Simulation summary

tetragonal PtIr₂ (I4/mmm, #139), (100)-oriented surface, 6.8 Å thick by PBEsol => E_vac − EF 5.11 eV
tetragonal Mn₃GeC (I4/mcm, #140), N_C, substitution level 1/8 by HSE12s (remark: doubtful: the result may owe much to the strain of another method's geometry) => density of states N(E) averaged over approximately EF ± 0.4 eV 0.476 states/eV per atom, spin polarization near EF -29.96 %, net spin magnetisation per cell 81.94 μ_B, largest single-site spin moment (m_max) 3.631 μ_B
Ru4FeIr4 (I4/mmm) by PBEsol (remark: without LO-TO splitting) => highest-frequency Γ mode without LO–TO splitting 236 1/cm
NiPt₃W, (010) surface slab, ~14 Å thick, indexed on the ordered crystal's axes, outermost Pt replaced by Ir by LDA => density of states N(E) averaged over approximately EF ± 0.2 eV 0.981 states/eV per atom
InAu₂Y, (11-20) surface slab, ~9 Å thick, indexed on the ordered crystal's axes, outermost Au replaced by Pd by PBEsol => E_vac − EF 3.97 eV
hexagonal BeNaP (P-6m2, #187), Al_Be, 25% Al substitution by r2SCAN => lattice parameter along the a axis 3.741 Å, cell length c 4.491 Å, average bond length at the dopant site (3 nearest neighbors) 2.279 Å, volume change per atom 5.133 %
rock-salt CrN (Fm-3m), Pd substituting for Cr, 1 in 16 by r2SCAN (remark: not the ground state; doubtful) => net spin magnetisation per cell 45.29 μ_B
CsNaHgTe2 (I-4m2) by PBEsol => ΔEf -0.72 eV per atom
Rb2OsO4 (I-42m) by r2SCAN => volume per atom 24.8 Å^3/atom
Ti6NO2 (P-31m), (11-20) surface, 7.7 Å film by HSE06 => density of states N(E) averaged over approximately EF ± 0.2 eV 0.643 states/eV per atom
tetragonal Ga₂Ru₂YC (P4/mmm, #123), Cu_Ru, substitution level 1/8 by HSE12s => density of states N(E) averaged over approximately EF ± 0.4 eV 0.332 states/eV per atom
tetragonal SnV₂Ti (P4₂/mmc, #131), neutral Sn_Ti, 32-atom supercell by PBEsol => density of states N(E) averaged over approximately EF ± 0.4 eV 1.181 states/eV per atom
tetragonal InPt₆Ti (P4/mmm, #123), neutral V_Ti, 32-atom supercell by PBEsol => density of states N(E) averaged over approximately EF ± 0.4 eV 0.614 states/eV per atom
orthorhombic Ga₂Ru (Fddd, #70), (001)-oriented surface, 8.7 Å thick by LDA => E_vac − EF 4.48 eV
cubic RbMnCl₃ (rubidium manganese trichloride) (Pm-3m, #221), neutral V_Cl, 40-atom supercell by DD-PBE0 => calculated maximum gap around the Fermi energy 3.947 eV, net spin magnetisation per cell 1 μ_B, largest single-site spin moment (m_max) 4.516 μ_B
orthorhombic HfO₂ (hafnium oxide) (Pmn2₁, #31), (100)-oriented surface, 6.8 Å thick by r2SCAN => EA 1.86 eV [experiment: HfO2 (phase not stated): electron affinity 2.7 eV]
tetragonal Ga₂Ir₂La (P4/nmm, #129), (100)-oriented surface, 4.3 Å thick by r2SCAN => calculated Eg 0.00 eV
tetragonal PdRhY₂ (I4/mmm, #139) by PET-MAD-S 1.6 (machine-learned potential) => C44 28.27 GPa, νH 0.333, polycrystalline P-wave velocity 4.162 km/s, S-wave velocity of the polycrystalline material 2.082 km/s, Debye temperature (elastic) 253.3 K
Ti4InSbN2 (P-6m2) by MACE-MPA-0 (machine-learned potential) (remark: without LO-TO splitting) => highest-frequency Γ mode without LO–TO splitting 489 1/cm
tetragonal AgPt (P4/nmm, #129), (110)-oriented surface, 7.9 Å thick by PBEsol => E_vac − EF 4.99 eV
Fe3Ir8, (100) film, about 8 Å thick ({510} on the underlying cubic axes), with Pt for the outermost Ir by HSE06 => calculated Eg 0.00 eV
hexagonal SnNi₂ (P6₃/mmc, #194) by LDA => density of states N(E) averaged over approximately EF ± 0.2 eV 0.635 states/eV per atom
monoclinic In₂Ag₂SSe₃ (C2, #5) by r2SCAN => lattice parameter along the a axis 13.15 Å, b 6.124 Å, cell length c 6.046 Å
tetragonal InAu₄Ca₅ (P4/mmm, #123) by r2SCAN => density of states N(E) averaged over approximately EF ± 0.4 eV 0.527 states/eV per atom
SrCuMnGe2 (I-4m2) by PBEsol => volume per atom 18.4 Å^3/atom
SrAuSbSe3 (P21/m), Na substituting for Sr, 1 in 4 by OFR2 => density of states N(E) averaged over approximately EF ± 0.4 eV 0.155 states/eV per atom
trigonal TlRuTeO₆ (P312, #149), (11-20)-oriented surface, 5.3 Å thick by HSE06 => net spin moment 0.11 μB/atom
tetragonal La₂O (P4/mmm, #123), (110)-oriented surface, 7.7 Å thick by HISS => E_vac − EF 2.39 eV
tetragonal Cu₂ScO₄ (I4₁/a, #88), neutral V_O, 28-atom supercell by PBEsol => density of states N(E) averaged over approximately EF ± 0.4 eV 0.415 states/eV per atom, spin polarization near EF 13.91 %, net spin magnetisation per cell 2.524 μ_B, largest single-site spin moment (m_max) 0.344 μ_B
KBaHgSb (F-43m) by r²SCAN+rVV10 => orientationally averaged effective hole mass (harmonic average) 0.388 m0
hexagonal In₃Pt₂Ca₃ (P-62m, #189) by PET-OMat-S (machine-learned potential) => C44 23.29 GPa, νH 0.338, polycrystalline P-wave velocity 3.051 km/s, S-wave velocity of the polycrystalline material 1.511 km/s, Debye temperature (elastic) 171.6 K
tetragonal Ni₅PdPtFe (P4/mmm, #123), neutral Fe_Pt, pure-element reservoirs, 32-atom supercell by PBEsol => formation enthalpy -0.09 eV